First-principles data

## oxygen atom at a regular site near the amorphous Al2O3/amorphous In3GaZn2O8 interface, 2.0 Å into the amorphous Al2O3 from interface 1, total charge +1, reaction: O-H → H on another O, sought towards the channel's middle
HISS + transition-state theory with a kT/h prefactor results
remark: one path at one site in one model; not checked against measurements
log10 of the zero-point-corrected forward rate per second (at 125 °C): -10.4
log10 of the zero-point-corrected forward rate per second (at 400 °C): -0.7
log10 of the zero-point-corrected reverse rate per second (at 125 °C): 0.1
log10 of the zero-point-corrected reverse rate per second (at 400 °C): 5.6

## missing O atom near the interface of amorphous SiO2 with amorphous InGaZnO4, atomistic model 2, 5.4 Å into the amorphous SiO2 from interface 1, total charge 0, reaction: Si-Si + H2 → Si-H + H-Si
RPBE + transition-state theory with a kT/h prefactor results
remark: one path at one site in one model; may include a change elsewhere in the stack; not checked against measurements
log10 of the zero-point-corrected forward rate per second (at 125 °C): -11.8
log10 of the zero-point-corrected forward rate per second (at 400 °C): -1.5
log10 of the zero-point-corrected reverse rate per second (at 125 °C): -15.4
log10 of the zero-point-corrected reverse rate per second (at 400 °C): -3.6

## regular Ge-Ge bond near the Ge(001)/GeO2 interface (nitrided GeO2), 1.1 Å into the Ge from interface 2, total charge +1, reaction: Ge-H-Ge → Ge-Ge + H on a nearby anion
r²SCAN + transition-state theory with a kT/h prefactor results
remark: one path at one site in one model; not checked against measurements
log10 of the zero-point-corrected forward rate per second (at 125 °C): -8.7
log10 of the zero-point-corrected forward rate per second (at 400 °C): 0.4

## threefold-coordinated Si atom bonded to two N and one O, close to the Si2N2O/Si(001) interface, 3.4 Å into the amorphous Si2N2O from interface 2, total charge 0, reaction: Si-H + NH3 → Si-NH2 + H2
HSE06 + transition-state theory with a kT/h prefactor results
remark: one path at one site in one model; the bonds that change differ from those named; not checked against measurements
log10 of the zero-point-corrected forward rate per second (at 125 °C): -16.1
log10 of the zero-point-corrected forward rate per second (at 400 °C): -4.0
log10 of the zero-point-corrected reverse rate per second (at 125 °C): 0.9
log10 of the zero-point-corrected reverse rate per second (at 400 °C): 6.0

## oxygen vacancy (V_O) in the vicinity of the Al2O3/Al0.25Ga0.75N(0001) interface, 1.1 Å into the amorphous Al2O3 from interface 2, the N face, (000-1), of Al0.25Ga0.75N against Al2O3, total charge +1, reaction: H in the O vacancy → the vacancy + H on a nearby anion
HSE06 + transition-state theory with a kT/h prefactor results
remark: one path at one site in one model; not checked against measurements
log10 of the zero-point-corrected forward rate per second (at 125 °C): -13.4
log10 of the zero-point-corrected forward rate per second (at 400 °C): -2.4

## missing O atom near the interface of amorphous HfO2 with amorphous In3GaZn2O8, 5.1 Å into the amorphous HfO2 from interface 1, total charge +1, reaction: H in the O vacancy → the vacancy + H on a nearby anion
HSE06 + transition-state theory with a kT/h prefactor results
remark: one path at one site in one model; may include a change elsewhere in the stack; not checked against measurements
log10 of the zero-point-corrected forward rate per second (at 125 °C): -19.9
log10 of the zero-point-corrected forward rate per second (at 400 °C): -6.2

## SiO2 on Si0.75Ge0.25(110) strained to Si, Si dangling bond (backed by three Si, a centre of the Pb family) near the interface, 0.9 Å into the Si0.75Ge0.25 from interface 1, total charge 0, reaction: Si• + HF → Si-F + H
r²SCAN+rVV10 + transition-state theory with a kT/h prefactor results
remark: one path at one site in one model; the released atom ends up bonded, not free; not checked against measurements
log10 of the zero-point-corrected forward rate per second (at 125 °C): 2.9
log10 of the zero-point-corrected forward rate per second (at 400 °C): 7.2
log10 of the zero-point-corrected reverse rate per second (at 125 °C): -0.7
log10 of the zero-point-corrected reverse rate per second (at 400 °C): 5.1

## regular Si-N bond near the interface of Si3N4 on Si(001), 0.5 Å into the Si from interface 1, total charge 0, reaction: Si-N + H2 → Si-H + H-N
HSE06 + transition-state theory with a kT/h prefactor results
remark: one path at one site in one model; not checked against measurements
log10 of the zero-point-corrected forward rate per second (at 125 °C): -5.2
log10 of the zero-point-corrected forward rate per second (at 400 °C): 2.4
log10 of the zero-point-corrected reverse rate per second (at 125 °C): -5.6
log10 of the zero-point-corrected reverse rate per second (at 400 °C): 2.2